DFT results

crystal & case & method & remark & result \\
\hline
low-density a-InGaZnO$_{4}$ model with ρ = 5.24 g·cm⁻³ & O atom (bonded to 2 Ga; 2.94 Å from the defect) at interstitial H (charge -1; as H on metal; nearest metals In at 1.7 Å, Ga at 3.1 Å, Ga at 3.5 Å, Zn at 3.7 Å and Ga at 3.7 Å) & HSE06 on r²SCAN geometries & such values missed their lab check; a learned potential made the glass; usually not the lowest form at this charge & C_Q(¹⁷O) -6.45 MHz \\
a-InGaZnO (In:Ga:Zn = 2:1:2) & H atom (neighbours In at 1.80 Å (which has 4 O), Zn at 1.80 Å (4 O); nearest O at 2.48 and 2.55 Å) at interstitial H (charge -1; as H on metal; nearest metals In at 1.8 Å, Zn at 1.8 Å, In at 3.0 Å, Zn at 3.1 Å and Zn at 3.2 Å) & r2SCAN & such values missed their lab check, which had only other elements; a learned potential made the glass; usually not the lowest form at this charge & quadrupolar coupling C_Q(²H) 0.041 MHz; asymmetry η$_{Q}$ of the quadrupole coupling tensor 0.79 \\
a-InGaZnO (In:Ga:Zn = 1:1:2) & O atom (bonded to 1 In, 1 Ga and 2 Zn; to 1 Ga and 3 Zn without the defect; 3.12 Å from the defect) at an O vacancy holding one H (charge -1; as H on metal; the missing O was bonded to 2 In and 2 Zn; nearest metals Zn at 1.6 Å, In at 1.9 Å, Zn at 2.3 Å, In at 2.8 Å and Zn at 3.5 Å) & r2SCAN & not checked against measurements; a learned potential made the glass; metals trap two of the electrons, and in HSE06 such forms are almost never as stable as charge +1; without the cell's charged background, about 0.2 eV higher per unit of positive charge; with the core hole its sign may differ & initial-state ΔBE(O 1s) vs. the O mean in the defect-free film 0.41 eV; initial-state O 1s core-level binding energy shift relative to the same atom in the defect-free structure 0.50 eV \\
clean Mo(110) & reaction HCOOH → CHO2* + H* (by C-H scission), 1.12 nm² cell, gas at 10 Pa & transition-state theory on optB88-vdW//r²SCAN+rVV10 & r2SCAN+rVV10 missed its lab check on sticking probabilities & lg(r$_{net}$ / s⁻¹) per site, competing pathways excluded, T = 150 °C 4.6; lg(r$_{net}$ / s⁻¹) per site, competing pathways excluded, T = 250 °C 4.5; lg(r$_{net}$ / s⁻¹) per site, competing pathways excluded, T = 350 °C 4.5; lg(r$_{net}$ / s⁻¹) per site, competing pathways excluded, T = 450 °C 4.5 \\
Pca2₁ ZrO$_{2}$ with Ca on 3.12% and Ta on 6.25% of the cation sites & stress-free, one quasi-random Zr29Ta2CaO64 cell & HSE06 & not checked against measurements & lattice parameter a 5.269 Å; b lattice parameter 5.054 Å; c 5.084 Å \\
HfO2/nitrided SiO2 on Si(001) & O atom (bonded to 2 Si at 1.66 to 1.68 Å and 1 Hf at 2.71 Å; 2.3 Å into the amorphous SiO2 from the SiO2/HfO2 interface nearest the channel's upper face) in a stack & HSE06 ΔSCF & atoms' shifts narrowly missed their lab check; one small model of the interface & O 1s CLS (ref. mean BE inside a-SiO$_{2}$ on the upper channel surface) 0.19 eV \\
the reaction CH3C(O)O* + O* → CH2C(O)O* + OH* on Rh(111) & - & RPBE//rev-vdW-DF2 & not checked against measurements & energy of reaction with all species adsorbed separately 1.10 eV \\
m-HfO$_{2}$ (110) slab in vacuum (P21/c, 8 cation layers) & with 5 H2O taken up on each face per 38 Å² cell & r²SCAN+rVV10 & not checked against measurements & E$_{rel}$ w.r.t. monoclinic P21/c bulk and H$_{2}$O(g) at 0 K -269.3 meV per cation \\
H interstitial in amorphous In-Ga-O (In:Ga = 1:2) & 180-atom sample no. 6, Fermi level at the conduction band minimum, against ½H2 & r2SCAN & a learned potential made the glass; the activation energy is too high, to judge by measurements & formation plus migration energy for long-range diffusion, from the lowest-energy site, charge state +1 0.37 eV \\
pristine (0001) facet of alpha-Al$_{2}$O$_{3}$ & band of the antisymmetric deformation of CH3 bonded to N (mixed with the antisymmetric deformation of CH3 bonded to Si; 4 modes per cell) at the reacting site after the step SiMe3(NMe2) → SiMe3* + NMe2*, 1.4 nm² cell & rev-vdW-DF2 & not checked against measurements; the product may have lower forms & IR intensity per cell with the field normal to the surface 6.5 km/mol \\
gas-phase reaction Al(CH3)3 + cyclo[OSiH2OSiH2] → Al(OSiH2OSiH2CH3)(CH3)2 & second reactant: a molecular model of a siloxane ring of two Si; surface modeled: silica & transition-state theory with Eckart tunneling on ωB97M-V//ωB97X-D3(BJ) & not checked against measurements; overstated, as the saddle lies below the reactants & log10 of the high-pressure-limit rate constant (cm³ molecule⁻¹ s⁻¹) at 100 °C -9.5; log10 of the high-pressure-limit rate constant (cm³ molecule⁻¹ s⁻¹) at 200 °C -9.6; log10 of the high-pressure-limit rate constant (cm³ molecule⁻¹ s⁻¹) at 300 °C -10.1; log10 of the high-pressure-limit rate constant (cm³ molecule⁻¹ s⁻¹) at 400 °C -10.6 \\
α-cristobalite SiO2(101) with 4.9 single silanols per nm² & reaction O-MoCl4* + H2 → O-MoHCl3* + HCl (co-reactant's ligand exchange; following O-H* + MoCl5 → O-MoCl4* + HCl; the grafted Mo is bonded to one O of the surface), 1.63 nm² cell & r²SCAN+rVV10 & - & ZPE correction to the activation barrier, relative to the adsorbed state 0.06 eV; ZPE correction to the transition state energy, referenced to the separated reactants 0.12 eV; zero-point correction to E$_{ads}$ before reaction 0.05 eV; ZPE(separated products) − ZPE(separated reactants) 0.08 eV \\